First-principles data

Task: estimate the DFT-r2SCAN result for a Ga atom (bonded to 4 O; 2.40 Å from the defect) at interstitial H (charge +1; as a hydroxyl; nearest metals Ga at 2.4 Å, In at 2.6 Å, Zn at 2.7 Å, Zn at 2.7 Å and Ga at 2.9 Å) in melt-quenched amorphous InGaZnO<sub>4</sub> (quench rate 3 K/ps) (remark: such values missed their lab check; a learned potential made the glass; the sign means little, as η is near 1).
Answer: C_Q (e²qQ/h) of ⁷¹Ga -18.1 MHz and quadrupolar asymmetry parameter η<sub>Q</sub> 0.90